Simulation summary

| compound | symmetry | case | functional | remark | substitutional energy [eV] |
|---|---|---|---|---|---|
| AsIn6Sb5 | P-1, triclinic | Si-for-Sb substitution (site 3 of 3), 1 in 10 | r²SCAN | - | 1.12 |
| K3AlO3 | C2/m | Pb substituting for Al, 1 in 4 | HSE | - | 6.55 |
| AlRhY4 | F-43m, cubic | Ag-for-Rh substitution, 1 in 4 | GGA-PBEsol | - | 1.52 |
| Al3Co3Ta2 | P-4m2, tetragonal | Pt-for-Co substitution (next to 4 Al, 4 Co and 4 Ta), 1 in 12 | r²SCAN | doubtful: it includes the strain energy of another functional's geometry | -1.37 |
| Ti5P3 | P63/mcm | Ta substituting for Ti (5-fold site), 1 in 20 | PET-MAD-S 1.6 (machine-learned potential) | - | 0.74 |
| NNb3 | Pnma, orthorhombic | Zr-for-Nb substitution (14-fold site), 1 in 24 | HSE | doubtful: the cell isn't fully relaxed | -0.16 |
| CoV3 | Pm-3n, cubic | Zn-for-vanadium substitution, 1 in 24 | r2SCAN+SOC | - | 0.82 |
| AgCs2NbSe4 | Fddd, orthorhombic | W-for-Nb substitution, 1 in 4 | LDA | doubtful: it includes the strain energy of another functional's geometry | 2.78 |
| Pt5AlSi | P4/mmm | Zn substituting for Al, 1 in 4 | SOGGA11 | doubtful | 1.79 |
| As7Ga6In | R3, rhombohedral | Bi-for-As substitution (site 2 of 3), 1 in 14 | OFR2 | doubtful: it includes the strain energy of another functional's geometry | 1.21 |
| Mn2W | Fd-3m, cubic | Fe-for-Mn substitution, 1 in 16 | r2SCAN+rVV10 | - | 0.26 |
| YB6 (yttrium hexaboride) | Pm-3m, cubic | Ta-for-Y substitution, 1 in 4 | vdW-DF3-opt2 | doubtful: it includes the strain energy of another functional's geometry | 4.47 |